Compound	System	Method	Remark	E$_{a}$(from adsorbed state, 250 °C) in the Arrhenius rate law [eV]	log10 of the first-order rate constant for reaction of the adsorbed species, in s⁻¹, at 250 °C	log10 of the backward rate constant (s⁻¹) at 250 °C
OH-terminated amorphous SiO$_{2}$ (4.1 OH nm⁻²)	reaction O-H* + Mo(C6H6)2 → O-Mo(C6H6)(C6H6·H)* at a full inhibitor layer of (dimethylamino)trimethylsilane (bound by SiMe3(NMe2) + H* → SiC3H9* + C2H7N; 2.8 per nm²), 1.45 nm² surface unit cell, gas-phase pressure of 10 Pa	transition-state theory on ωB97M-V//r²SCAN+rVV10	not checked against measurements; a spectator ligand has slipped on or left its metal; one patch of a glass that a learned potential made; the slab has a lower form; with estimated vibrations	3.53	-22.0	3.1